Computed values

When Li3Co3RuO8 in R-3m, rhombohedral is calculated with PBE+U, the cell parameter a is 5.767 Å and the lattice parameter c is 14.41 Å.
We ran PBEsol on Ni3Cu3Sn2 in Amm2, orthorhombic (ε_biax = +1.2% in the (001) plane) and found that its cell parameter a is 4.297 Å, its length of lattice vector b is 5.418 Å, its lattice parameter c is 9.084 Å, its calculated density is 9.489 g/cm3, its ⟨dNN⟩ is 2.543 Å and its shortest Cu nearest-neighbour distance is 2.481 Å.
We ran PBE+D3(BJ) on TaW2SnSe3S5 in P3m1, trigonal (ε_biax = +0.8% in the (0001) plane) and found that its cell parameter a is 3.341 Å, its lattice parameter c is 24.84 Å, its calculated density is 7.361 g/cm3, its ⟨dNN⟩ is 2.510 Å, its shortest W nearest-neighbour distance is 2.439 Å and its longest W bond length in the first coordination shell is 2.555 Å.
When CsCl-type LiPb is calculated with PBE, the cell parameter a is 3.569 Å, the calculated density is 7.825 g/cm3 and the ⟨dNN⟩ is 3.090 Å. In the lab, it shows a = 3.52 Å (CsCl type).
When B2NP in P3m1, trigonal (external pressure of 2 GPa) is calculated with rev-vdW-DF2, the cell parameter a is 2.702 Å, the lattice parameter c is 18.37 Å, the calculated density is 2.857 g/cm3 and the ⟨dNN⟩ is 1.689 Å.
We ran rev-vdW-DF2 on AlBN2 in P3m1, trigonal (external pressure of 6 GPa) and found that its cell parameter a is 2.764 Å, its lattice parameter c is 13.86 Å, its calculated density is 3.576 g/cm3, its ⟨dNN⟩ is 1.659 Å, its shortest Al nearest-neighbour distance is 1.796 Å and its longest Al bond length in the first coordination shell is 1.867 Å.
When IrAl3 in R-3m, rhombohedral (ε_[1-100] = -1.6%, uniaxial) is calculated with r2SCAN, the cell parameter a is 2.846 Å, the lattice parameter c is 25.27 Å, the calculated density is 7.603 g/cm3, the ⟨dNN⟩ is 2.615 Å, the shortest Al nearest-neighbour distance is 2.562 Å and the longest Al bond length in the first coordination shell is 2.888 Å.
When SrCd4S5 in R-3m, rhombohedral (external pressure of 6 GPa) is calculated with PBEsol, the cell parameter a is 3.837 Å, the lattice parameter c is 46.15 Å, the calculated density is 5.907 g/cm3, the ⟨dNN⟩ is 2.676 Å, the shortest S nearest-neighbour distance is 2.646 Å and the longest S bond length in the first coordination shell is 2.838 Å.